{"formula": "monoclinic Zr₂PSeS", "sg": "P2/m", "xc": "r2SCAN", "remark": "doubtful: it includes the strain energy of another functional's geometry", "Zr₂PS₂–Zr₂PSe₂ mixing energy (R3̄m endmembers as reference) [meV atom⁻¹]": -0.138}